Simulation summary

With DD-PBE0 on HSE06 geometries, we obtain for the Zr–F complex (Zr_Y–F_O) in cubic yttria (charge -1, spin 1/2, on the Y site with 6 O at a mean 2.28 Å, about C1 symmetry, nucleus: F with 3 Y at 2.27 to 2.38 Å, part of the defect, 2.31 Å from the atom with the most spin) an isotropic ¹⁹F hyperfine coupling a of 10.6 MHz, an axial ¹⁹F hyperfine coupling b (A∥ = a + 2b) of 1.98 MHz and a net spin on the atom (in its Voronoi cell) of 0.004 electrons. With r2SCAN on HSE06 geometries, we obtain for the Ti–F complex (Ti_Hf–F_O) in ordered Hf0.5Zr0.5O2 in Pc (polar orthorhombic phase, Hf and Zr in alternate (001) planes, charge -1, spin 1, on the O site with 2 Hf and 1 Zr at a mean 2.11 Å, about C1 symmetry, nucleus: F with 1 Ti at 2.19 Å, 1 Hf at 2.23 Å, 1 Zr at 2.24 Å and 1 O at 2.47 Å, part of the defect, 2.19 Å from the atom with the most spin) (remark: in a test radical the isotropic part was over 25% off the all-electron value) an isotropic ¹⁹F hyperfine coupling a of 6.85 MHz and an axial ¹⁹F hyperfine coupling b (A∥ = a + 2b) of -2.65 MHz. With PBEsol on HSE06 geometries, we obtain for the F–Al complex (F_i–Al_Zr) in monoclinic zirconium dioxide (charge -1, spin 1/2, about C1 symmetry, nucleus: F with 3 Zr at 2.15 to 2.64 Å and 3 O at 2.40 to 2.44 Å, part of the defect, 2.4 Å from the atom with the most spin) (remark: this charge is never the stable one; in a test radical the isotropic part was over 25% off the all-electron value) an isotropic ¹⁹F hyperfine coupling a of -5.16 MHz and an axial ¹⁹F hyperfine coupling b (A∥ = a + 2b) of -3.60 MHz. With PBEsol on HSE06 geometries, we obtain for the Sc–F complex (Sc_Hf–F_O) in ferroelectric orthorhombic hafnia (charge -1, spin 1/2, on the O site with 3 Hf at a mean 2.10 Å, about C1 symmetry, nucleus: F with 1 Sc at 2.14 Å and 2 Hf at 2.18 to 2.32 Å, part of the defect, 2.32 Å from the atom with the most spin) (remark: this charge is never the stable one; the electron may be partly the host's own; in a test radical the isotropic part was over 25% off the all-electron value) an isotropic ¹⁹F hyperfine coupling a of 239 MHz and an axial ¹⁹F hyperfine coupling b (A∥ = a + 2b) of 29.5 MHz.